First-principles data

| Compound | Case | Method | Remark | Result |
|---|---|---|---|---|
| initially bare Cu(111), then modified (added Cl: 6.1 per nm²) | recoil ejection of CuCl from the surface, kick along the outward normal to the group CuCl as a whole with ligands that it shared with its neighbours, which has 9 Cu-Cu and 2 Cl-Cu bonds to the surface and whose Cu lies 1.86 Å below the highest atom, 0.66 nm² cell at 0 K, one trajectory after a recoil of 6.766 eV | r2SCAN molecular dynamics | - | potential energy change at 125.63 fs 3.66 eV; potential energy change at 147.58 fs 3.77 eV; potential energy change at 176.81 fs 3.93 eV; potential energy change at 203.26 fs 4.51 eV; potential energy change at 243.45 fs 5.20 eV; potential energy change at 292.35 fs 5.16 eV |
| hydroxylated monoclinic HfO2(-111), with 2.3 terminal OH and 2.3 bridging OH per nm² | one impact of a neutral 50 eV Ar atom, incident along the normal, aimed at a point 0.1 Å from the highest Hf atom, on a line that passes 1.78 Å from O 0.7 Å below the top and 0.10 Å from Hf 1.7 Å below the top, slab at 0 K, depths below the host's highest atom, negative above it | r2SCAN molecular dynamics | the pseudopotentials make the closest collision's repulsion too high; the total energy wasn't well conserved; one trajectory, not a mean | potential energy change at 0.8 fs -0.03 eV; potential energy change at 5 fs -0.04 eV; potential energy change at 9.2 fs 0.11 eV; potential energy change at 13.4 fs 1.20 eV; potential energy change at 17.6 fs 8.82 eV; potential energy change at 23.1 fs 40.70 eV |
| Cl-terminated Ge(100)-(2×1) (one Cl per dimer atom) | one impact of a neutral 50 eV Ar atom, impact along the surface normal, aimed at 0.1 Å from the centre of the broadest gap between the top-lying atoms, b = 0.09 Å relative to Ge 2.6 Å below the top and b = 1.91 Å relative to Ge 4.0 Å below the top, slab at 0 K, depths from the host's highest atom, sign negative above it | r2SCAN molecular dynamics | one trajectory, not a mean | potential energy change at 0.8 fs -0.03 eV; potential energy change at 5 fs 0.05 eV; potential energy change at 9.2 fs 0.37 eV; potential energy change at 13.4 fs 0.89 eV; potential energy change at 17.6 fs 1.09 eV; potential energy change at 21.9 fs 0.77 eV |
| initially bare amorphous InGaZnO4, then modified (added HCl: 1.7 per nm²) | recoil ejection of Cl from the surface, kick along the outward normal to the Cl atom, which has 1 Cl-Ga bond to the surface and lies 0.61 Å below the highest atom, 1.16 nm² cell at 0 K, one trajectory after a recoil of 5.158 eV | r2SCAN molecular dynamics | a learned potential made the glass | potential energy change at 10.3 fs 0.83 eV; potential energy change at 20.8 fs 1.83 eV; potential energy change at 34.3 fs 2.70 eV; potential energy change at 50.8 fs 3.38 eV; potential energy change at 68.8 fs 3.74 eV; potential energy change at 91.3 fs 3.98 eV |
| rearranged amorphous SiO$_{2}$ with OH, then modified by adding 0.7 HF per nm² | recoil ejection of Si(OH)2 from the surface, Si(OH)$_{2}$ launched as a whole with 16.64 eV along the outward normal, its Si having 2 bonds to surface O and lying 2.52 Å below the outermost atom, 1.45 nm² surface cell, T = 0 K, single trajectory | r2SCAN molecular dynamics | a learned potential made the glass | potential energy change at 7.54 fs 2.07 eV; potential energy change at 15.09 fs 4.44 eV; potential energy change at 24.29 fs 6.49 eV; potential energy change at 36.28 fs 8.31 eV; potential energy change at 48.28 fs 9.24 eV; potential energy change at 63.28 fs 10.02 eV |
| clean MgO(100) surface | one impact of a neutral 25 eV Ar atom, 0° incidence (along the surface normal), flight line 0.62 Å from O and 1.48 Å from Mg in the top plane, slab temperature 0 K, depth = distance below the highest host atom, negative if above | r2SCAN molecular dynamics | the total energy wasn't well conserved; one trajectory, not a mean | potential energy change at 1.2 fs -0.03 eV; potential energy change at 7.1 fs -0.01 eV; potential energy change at 13 fs 0.40 eV; potential energy change at 19.1 fs 3.14 eV; potential energy change at 26.1 fs 9.47 eV; potential energy change at 42.1 fs 14.80 eV |
| clean (111) surface of iridium | recoil ejection of Ir from the surface, topmost Ir, 9-fold coordinated to Ir atoms of the surface, recoiling along the outward normal with an initial 9.783 eV, lateral cell area 0.76 nm², 0 K, single MD trajectory | r2SCAN molecular dynamics | - | potential energy change at 16.89 fs 0.94 eV; potential energy change at 35.63 fs 2.35 eV; potential energy change at 52.81 fs 3.54 eV; potential energy change at 76.56 fs 5.38 eV; potential energy change at 106.38 fs 7.09 eV; potential energy change at 142.19 fs 8.19 eV |
| initially bare TiN(100), after adding 8.4 O per nm² | one impact of a neutral 25 eV Ar atom, normal impact, in-plane distance from the aim point 1.91 Å for O (height 0.2 Å) and 0.89 Å for N (depth 2.0 Å), sample at 0 K, depths referenced to the topmost host atom, negative outward | r2SCAN molecular dynamics | one trajectory, not a mean | potential energy change at 1.2 fs -0.02 eV; potential energy change at 7.1 fs 0.05 eV; potential energy change at 13 fs 0.45 eV; potential energy change at 19 fs 1.31 eV; potential energy change at 25 fs 1.92 eV; potential energy change at 31.2 fs 4.48 eV |
| monolayer of WSe2 | one impact of a neutral 25 eV Ar atom, incident along the normal, on a line that passes 1.12 Å from Se at the top and 1.16 Å from W 1.7 Å below the top, slab at 0 K, depths below the host's highest atom, negative above it | r2SCAN molecular dynamics | one trajectory, not a mean | potential energy change at 1.2 fs -0.02 eV; potential energy change at 7.1 fs 0.07 eV; potential energy change at 13 fs 0.83 eV; potential energy change at 19.2 fs 4.39 eV; potential energy change at 26.4 fs 12.19 eV; potential energy change at 39.6 fs 14.66 eV |
| Br-modified Si(100) (13.5 Br atoms/nm² added to the clean p(2×2) buckled-dimer surface) | recoil ejection of Si2Br5 from the surface, 1.18 nm² cell, 0 K, one simulation of a 1.925 eV kick along the outward normal to the whole Si$_{2}$Br$_{5}$ unit, which is anchored by 1 Si-Si bond and whose Si sits 3.48 Å below the top atom | r2SCAN molecular dynamics | may be off, as the trajectory didn't conserve energy well | potential energy change at 59.45 fs 0.43 eV; potential energy change at 138.94 fs 1.20 eV; potential energy change at 365.5 fs 1.67 eV; potential energy change at 683.47 fs 1.64 eV; potential energy change at 961.7 fs 1.57 eV; potential energy change at 1231.97 fs 1.51 eV |
| structurally rearranged amorphous Si$_{3}$N$_{4}$ surface bearing NH$_{2}$ and NH groups | one impact of a neutral 35 eV Ar atom, incident at 90° to the surface plane, undeflected path 1.12 Å from N and 0.41 Å from Si, respectively 4.2 and 5.2 Å beneath the highest host atom, depth positive below that atom, target temperature 0 K | r2SCAN molecular dynamics | one trajectory, not a mean; a learned potential made the glass | potential energy change at 256.9 fs 7.97 eV; potential energy change at 297.4 fs 7.58 eV |
| initially bare cubic TaN(100), then modified (N replaced by 3 Cl: 1.3 per nm²) | recoil ejection of Cl from the surface, outward normal impulse on an outermost chlorine atom bound to 1 surface tantalum atom, recoil energy 4.697 eV, one trajectory in a 0.77 nm² simulation cell at 0 K | r2SCAN molecular dynamics | the fragment may still share charge with the slab where its flight was stopped | potential energy change at 10.39 fs 0.82 eV; potential energy change at 23.03 fs 1.96 eV; potential energy change at 38.27 fs 2.80 eV; potential energy change at 55.11 fs 3.29 eV; potential energy change at 71.95 fs 3.47 eV |
| free monolayer of h-BN | one impact of a neutral 15 eV Ar atom, incident along the normal, aimed at a point 0.1 Å from the middle of the widest gap between the top atoms, on a line that passes 1.35 Å from N at the top and 1.38 Å from B at the top, slab at 0 K, depths below the host's highest atom, negative above it | r2SCAN molecular dynamics | one trajectory, not a mean | potential energy change at 1.3 fs -0.02 eV; potential energy change at 8.9 fs 0.29 eV; potential energy change at 16.6 fs 2.45 eV; potential energy change at 26.7 fs 8.90 eV; potential energy change at 62.9 fs 7.59 eV; potential energy change at 87.6 fs 5.24 eV |
| (111)-oriented aluminum with 14.5 × 10¹⁴ hydrogen atoms/cm² added to its bare surface | recoil ejection of AlH from the surface, AlH launched as a whole with 4.146 eV along the outward normal, its Al having 3 bonds to surface H and lying 1.58 Å below the outermost atom, 0.83 nm² surface cell, T = 0 K, single trajectory | r2SCAN molecular dynamics | - | potential energy change at 116.72 fs 2.97 eV; potential energy change at 141.55 fs 3.14 eV |
| clean Si$_{0.5}$Ge$_{0.5}$(100) p(2x2) slab with tilted dimers | one impact of a neutral 35 eV Ar atom, along the normal, targeting a point 0.1 Å from the highest Si, on a line 0.10 Å from Si 0.9 Å under the top and 1.97 Å from Ge 3.1 Å under the top, slab at 0 K, depths under the host's highest atom (negative = above) | r2SCAN molecular dynamics | one trajectory, not a mean | potential energy change at 1 fs -0.02 eV; potential energy change at 6 fs 0.08 eV; potential energy change at 11 fs 0.63 eV; potential energy change at 16.1 fs 2.82 eV; potential energy change at 21.7 fs 14.19 eV; potential energy change at 23 fs 16.82 eV |
| rearranged form of fluorinated wurtzite ZnO(10-10), with F | recoil ejection of F from the surface, kick 25° from the outward normal at a random open azimuth to the outermost F, which has 2 F-Zn bonds to the surface, 1.34 nm² cell at 0 K, single trajectory after a 6.659 eV recoil | r2SCAN molecular dynamics | - | potential energy change at 7.88 fs 1.15 eV; potential energy change at 15.56 fs 2.53 eV; potential energy change at 26.23 fs 3.72 eV; potential energy change at 39.03 fs 4.40 eV; potential energy change at 53.66 fs 4.72 eV; potential energy change at 71.94 fs 4.83 eV |
| Mo(110) + 0.5 ML O (3-fold hollow, 2×1) | one impact of a neutral 50 eV Ar atom, normal impact, in-plane distance from the aim point 0.72 Å for O (height 1.1 Å) and 0.97 Å for Mo (depth 0.1 Å), sample at 0 K, depths referenced to the topmost host atom, negative outward | r2SCAN molecular dynamics | one trajectory, not a mean | potential energy change at 0.8 fs -0.02 eV; potential energy change at 5 fs 0.13 eV; potential energy change at 9.2 fs 1.65 eV; potential energy change at 13.6 fs 8.17 eV; potential energy change at 18.5 fs 15.70 eV; potential energy change at 26 fs 32.42 eV |
| (0001)-oriented 4H-SiC surface bearing one H per top Si atom | recoil ejection of C from the surface, one run with a 19.69 eV kick on the C atom 2.10 Å under the highest atom, 4-fold C-Si bonded to the surface, 25° from the outward normal at a random open azimuth, 0.98 nm² surface cell at 0 K | r2SCAN molecular dynamics | - | potential energy change at 3.64 fs 3.30 eV; potential energy change at 7.17 fs 6.39 eV; potential energy change at 10.47 fs 7.91 eV; potential energy change at 14.91 fs 9.70 eV; potential energy change at 20.56 fs 11.91 eV; potential energy change at 26.66 fs 14.16 eV |
| bare tetragonal SrTiO3(001), SrO-ended | recoil ejection of Sr from the surface, 1.21 nm² slab at 0 K, Sr launched at 11.77 eV along the outward normal from 0.19 Å below the top atom, 8 bonds to substrate O, single run | r2SCAN molecular dynamics | - | potential energy change at 102.47 fs 9.27 eV; potential energy change at 132.47 fs 9.87 eV; potential energy change at 171.47 fs 10.50 eV |
| amorphous Al$_{2}$O$_{3}$ (bare surface) | one impact of a neutral 25 eV H atom, impinging along the normal, 0.1 Å from the highest Al atom, its line 0.10 Å from an Al 0.5 Å down from the top and 1.69 Å from an O at the top, 0 K slab, depth counted downward from the host's highest atom, negative above it | r2SCAN molecular dynamics | one trajectory, not a mean; a learned potential made the glass | potential energy change at 5.7 fs 0.82 eV; potential energy change at 6.7 fs -0.11 eV; potential energy change at 7.6 fs 0.04 eV; potential energy change at 8.6 fs 0.15 eV; potential energy change at 48.8 fs 1.95 eV |
| monolayer of MoS$_{2}$ to which 11.5 O per nm² have been added | recoil ejection of SO2 from the surface, SO$_{2}$ launched as a whole with 2.747 eV along the outward normal, its S having 2 bonds to surface O and lying 3.55 Å below the outermost atom, 1.40 nm² surface cell, T = 0 K, single trajectory | r2SCAN molecular dynamics | may be off, as the trajectory didn't conserve energy well | potential energy change at 20.04 fs 1.02 eV; potential energy change at 50.04 fs 1.96 eV; potential energy change at 98.04 fs 1.88 eV; potential energy change at 161.04 fs 1.68 eV; potential energy change at 227.04 fs 1.81 eV; potential energy change at 302.03 fs 2.09 eV |